Computed values

gaseous GeHBr3, name: tribromogermane by ωB97M-V//ωB97X-D3(BJ) → vertical ionization energy 10.81 eV
gaseous GaHEt2, name: diethylhydridogallium by ωB97M-V//ωB97X-D3(BJ) → vertical ionization energy 9.13 eV
gaseous Se(NH2), name: amidoselenium by CCSD(T)//ωB97X-D3(BJ) (remark: not checked against measurements) → vertical ionization energy 8.54 eV, adiabatic ionization energy 8.48 eV, vertical electron affinity 0.89 eV, adiabatic electron affinity 1.41 eV, anion vertical detachment energy 1.64 eV
gaseous RuOF2, name: difluorooxoruthenium by r²SCAN-D4//ωB97X-D3(BJ) (remark: not checked against measurements) → vertical ionization energy 10.31 eV, vertical electron affinity 1.97 eV, adiabatic electron affinity 2.44 eV, anion vertical detachment energy 2.54 eV